Calculated properties

## 4H-SiC(0001), with one H on each top Si atom, after adsorbing 6.1 HCl per nm², 0.98 nm² slab cell
r2SCAN+rVV10 results
remark: a rebuilt layer, which a real surface needn't reach; from a provisional projection; on the hexagonally stacked one of this polytype's two terraces
⟨ICOHP⟩ of intact C–Si back bonds before modification (lifted surface C bearing 1 added H): -7.02 eV
⟨ICOHP⟩ of intact C–Si back bonds after modification (lifted surface C carrying 1 added H): -7.02 eV

## 2×1-reconstructed Si(001) with all other surface sites terminated by H, reaction SnH3* + H* → SnH2* + H2(g) (elimination from an adsorbed fragment; the group's H leaves with the other site's H) at the two atoms of one dimer (Ge-SnH3 and Ge-H), A_cell = 2.36 nm²
transition-state theory on RPBE//r2SCAN+rVV10 results
remark: not checked against measurements
log₁₀[k(400 °C)/s⁻¹] for the barrier-crossing step: 3.1
log₁₀[k(600 °C)/s⁻¹] for the barrier-crossing step: 5.6
log₁₀[k(800 °C)/s⁻¹] for the barrier-crossing step: 7.2
log₁₀[k(1000 °C)/s⁻¹] for the barrier-crossing step: 8.3

## O on N's site beside a vacancy of N in free-standing monolayer h-BN
HSE06 results
remark: depends on the cell's size; a lower bound, as the guest's own compounds aren't counted; not checked against measurements
ΔEf, neutral charge state, B-rich, O supplied by O₂ gas: 1.05 eV
ΔEf, neutral charge state, N-rich, O supplied by O₂ gas: 6.39 eV

## amorphous Al2O3 with 7.2 OH per nm², reaction C3H9Si* + H2 → C3H10Si + H* at a full inhibitor layer of chlorotrimethylsilane (bound by SiMe3Cl + H* → SiC3H9* + HCl; 2.7 per nm²), 1.11 nm² cell, gas at 10 Pa
transition-state theory on ωB97M-V//r2SCAN+rVV10 results
remark: r2SCAN+rVV10 missed its lab check on layers' densities and losses; one patch of a glass that a learned potential made; the slab has a lower form; with estimated vibrations
log10 of the rate constant from the adsorbed state in s⁻¹ at 250 °C: -12.0

## ZnO, interstitial Si (Siᵢ)
DD-RSH-CAM results
remark: this charge state isn't settled
nearest-neighbour distance dNN of Si (neighbour: O), charge +4: 1.63 Å
nearest-neighbour distance dNN of Si (neighbour: O), charge +3: 1.62 Å

## Ti in place of one Pt atom 4.0 Å below the Si-terminated PtSi(011) surface, axes b < a < c
BEEF-vdW on rescaled rev-vdW-DF2 geometries results
remark: the same calculation in rev-vdW-DF2 missed its lab check on pure metals
substitution energy E_sub (Ti on the Pt site, elemental solid reference states): 0.26 eV

## α-Ga₂O₃, W atom occupying a Ga lattice site (WGa)
HSE06 results
maximum stable charge state: 3 e
lowest value of q among the stable charge states: 0.00 e

## CH₃O-covered Si-terminated TaSi₂(10-12), slab cell with a surface area of 1.53 nm²
RPBE//rev-vdW-DF2 results
remark: not checked against measurements; the surface itself rearranges
mean formation energy per adsorbate at 9.2 per nm², referenced to CH₄(g), H₂O(g) and H₂(g): 1.15 eV

## (2×1)-reconstructed Si(100) carrying one H on every dimer atom, etch step H(g) → H (on its neighbour Ge), with the surface's Si-Ge parted (the first reaction of H• near the Si-Ge back bond of (*Ge)2(*GeH)SiH; Ge in place of three of the site's Si neighbours), 1.18 nm² slab cell
r2SCAN+rVV10 results
zero-point correction to ΔEr, infinitely separated reactants to product: 0.18 eV

## amorphous Si3N4 with 4.3 NH2 and 4.3 NH per nm², reaction [C2H2N3]* + MoO2Cl2 → Cl* + [C2H2N3]MoO2Cl at a full inhibitor layer of 1,2,4-triazole (bound by triazole + NH2* → C2H2N3* + NH3; 3.4 per nm²), 1.16 nm² cell
optB88-vdW//r2SCAN+rVV10 results
remark: not checked against measurements; its edge-sharing tetrahedra may be unusually reactive; one patch of a glass that a learned potential made; the slab has a lower form
energy of the adsorbed products relative to the separated reactants: -0.66 eV
E(separated products) − E(separated reactants): 0.47 eV

## amorphous 2:3:1 indium-gallium-zinc oxide, O atom (bonded to 2 In and 2 Ga; 3.84 Å from the defect) at an O vacancy holding one H (charge -1; as H on metal; the missing O was bonded to 1 In and 2 Ga; nearest metals Ga at 1.8 Å, Ga at 1.8 Å, In at 2.1 Å, Ga at 3.6 Å and Ga at 3.6 Å)
r²SCAN results
remark: such values missed their lab check; a learned potential made the glass; it may ionize in a larger cell; metals trap two of the electrons, and in HSE06 such forms are almost never as stable as charge +1
¹⁷O quadrupolar coupling constant C_Q: -2.17 MHz
electric field gradient asymmetry parameter: 0.53

## subsurface N interstitial in Ir(111), least strongly bound atom of the N adlayer (10.3 nm⁻², 6 per cell), lowest-energy site at a depth of up to 2.15 Å, other adatoms remaining on the surface
RPBE on rescaled rev-vdW-DF2 geometries results
remark: the same calculation in rev-vdW-DF2 missed its lab check on pure metals; reference state: metastable, as a structure with two adatoms bonded lies lower
energy relative to adsorbed N: 0.88 eV

## the reaction SiHOCH3* → CH3O* + SiH* on Si-terminated HfSi(210) (axes b < c < a)
rev-vdW-DF2 results
O-Si separation at the saddle point for the dissociating bond: 2.50 Å
imaginary frequency of the transition state (magnitude, rigid slab): 103 1/cm
net atomic Bader charges summed over the adsorbate in the transition state: -0.72 e
ZPE correction to the forward barrier: -0.04 eV

## MoP in P-6m2, self-supporting film (orientation (11-20), thickness 0.49 nm), thickness of 3 atomic planes
RPBE on rescaled r2SCAN geometries results
remark: not checked against measurements
per-atom excess energy E_exc vs. bulk (0 K): 0.742 eV atom⁻¹
(E − E_bulk)/A at 0 K (A the nominal surface area): 1.98 J/m^2

## low-density a-InGaZnO₄ (ρ = 5.53 g/cm³), In atom (bonded to 5 O at 2.09 to 2.21 Å), pristine, quenched model 7
HSE06 on r2SCAN geometries results
remark: such values missed their lab check, which had only other elements; a learned potential made the glass
¹¹⁵In quadrupole coupling C_Q (eQV_zz/h): -134 MHz

## amorphous WO3 with 4.1 OH per nm² (a model of tungsten's native oxide), reaction [C5H13O2Si]* + Ru(tmm)(CO)3 → [C5H13O2Si]Ru(tmm)(CO)2* + CO (Ru(tmm)(CO)3 = tricarbonyl(trimethylenemethane)ruthenium) at a full inhibitor layer of trimethoxy(propyl)silane (bound by Si(nPr)(OMe)3 + H* → SiC5H13O2* + CH4O; 2.0 per nm²), 1.46 nm² cell
r2SCAN+rVV10 results
remark: not checked against measurements; one patch of a glass that a learned potential made
energy of the adsorbed products relative to the separated reactants: 0.81 eV
E(separated products) − E(separated reactants): 1.11 eV